[PBEsol] ordered InP0.5As0.5 in P-4m2, tetragonal, sheared by +1.2% between the [110] and [001] axes: softest optical mode frequency at q = 0 (negative if unstable) = 55.82 cm⁻¹